{"formula": "Y2Si2CN6", "sg": "Immm", "xc": "r²SCAN", "remark": "doubtful: the cell and its end members may not have kept one structure", "energy of mixing from Y2C3N6 and Y2Si3N6 in the C2/m structure [meV/atom]": 237.9}